Simulation summary

crystal & space group & method & result \\
\hline
orthorhombic Tl2PdEu & Cmcm & r2SCAN & energy of formation -0.50 eV/atom \\
tetragonal MnIF7 & P4/nmm & r2SCAN & theoretical band gap 3.40 eV \\
monoclinic Au2O5N & C2/m & r²SCAN+rVV10 & density 6.53 g/cm³; cohesive energy 3.36 eV/atom \\
rhombohedral Ni3Ba2O8 & R-3m & r²SCAN+U & net moment 0.00 μB/atom \\
orthorhombic BaLiSF & Cmcm & HSE06 & net moment 0.00 μB/atom \\
hexagonal GdN3H6 & P63/m & r²SCAN+rVV10 & density 4.41 g/cm³; energy above competing phases 74 meV/atom; cohesive energy 3.86 eV/atom \\
monoclinic PdNa2As2 & P21/c & r²SCAN+rVV10 & shear modulus 33 GPa; Young's modulus 85 GPa \\
KTlCl4 & P21/c & HSE06 & theoretical band gap 2.91 eV \\